MACE-MPA-0 (machine-learned potential) predicts that ZnHg₃Se₄ (Cm, #8) has a shear modulus (Hill average) of 13.80 GPa, a Young's modulus (Hill average) of 37.32 GPa, a highest zone-centre vibration of the computed cell of 171.8 cm⁻¹, an energy of mixing from ZnSe and HgSe in the P63mc structure of 19.07 meV/atom, a Poisson's ratio (Hill average) of 0.352 and a longitudinal speed of sound in a polycrystal of 2.935 km/s.

PET-OMat-S (machine-learned potential) predicts that Hf₅TiTe₆ (P6̄2m, #189) has a shear modulus (Hill average) of 64.00 GPa, a Young's modulus (Hill average) of 158.8 GPa, a highest zone-centre vibration of the computed cell of 222.1 cm⁻¹, an energy of mixing from TiTe and HfTe in the P-6m2 structure of 2.965 meV/atom, a Poisson's ratio (Hill average) of 0.241 and a longitudinal speed of sound in a polycrystal of 4.299 km/s.

SevenNet-0 (machine-learned potential) predicts that Ti₄CoGe₃ (I4/mcm, #140) has a shear modulus (Hill average) of 36.83 GPa, a Young's modulus (Hill average) of 101.8 GPa, an elastic constant C11 of 218.1 GPa, an elastic constant C12 of 137.2 GPa, an elastic constant C13 of 90.61 GPa and an elastic constant C33 of 227.8 GPa.

GGA-PBEsol predicts that AgHg₂AlS₄ (I4̄2m, #121) has a shear modulus (Hill average) of 17.97 GPa, a Young's modulus (Hill average) of 49.45 GPa, an elastic constant C11 of 82.79 GPa, an elastic constant C12 of 59.76 GPa and an elastic constant C13 of 59.05 GPa.

PET-OMat-S (machine-learned potential) predicts that Fe₅CoAl₆ (Cmmm, #65) has a shear modulus (Hill average) of 85.25 GPa, a Young's modulus (Hill average) of 218.7 GPa, a Poisson's ratio (Hill average) of 0.283, a longitudinal speed of sound in a polycrystal of 6.936 km/s, a transverse speed of sound in a polycrystal of 3.819 km/s and an elastic Debye temperature of 556.0 K.

SevenNet-l3i5 (machine-learned potential) predicts that Li₂BrI (I4̄2d, #122) has a shear modulus (Hill average) of 5.62 GPa, a Young's modulus (Hill average) of 15.01 GPa, an elastic constant C11 of 19.00 GPa, an elastic constant C12 of 12.99 GPa, an elastic constant C13 of 12.98 GPa and an elastic constant C33 of 20.12 GPa.

MACE-MPA-0 (machine-learned potential) gives Ga₃AlB₄N₈ (P3m1, #156) a shear modulus (Hill average) of 125.2 GPa, a Young's modulus (Hill average) of 322.2 GPa, an elastic constant C11 of 407.1 GPa, an elastic constant C12 of 164.7 GPa, an elastic constant C13 of 128.0 GPa and an elastic constant C33 of 630.9 GPa.

HSE gives CsI₂ (C2/m, #12) a shear modulus (Hill average) of 2.02 GPa, a Young's modulus (Hill average) of 5.49 GPa, a Poisson's ratio (Hill average) of 0.360, a longitudinal speed of sound in a polycrystal of 1.603 km/s, a transverse speed of sound in a polycrystal of 0.750 km/s and an elastic Debye temperature of 64.37 K.